Computed values

We ran r2SCAN+U on Rb2LiCeI6 (Fm-3m) and found that its sizes of spin moments (with spin-orbit coupling, Ce) is 1.02 μB and its net spin moment (with spin-orbit coupling) is 0.99 μB per formula unit.

We ran DFT (r2SCAN) on the sodium europium tantalum phosphide Na₅EuTaP₄ (No. 9) and found that its sizes of spin moments (with spin-orbit coupling, Eu) is 6.75 μB and its net spin moment (with spin-orbit coupling) is 6.98 μB per formula unit.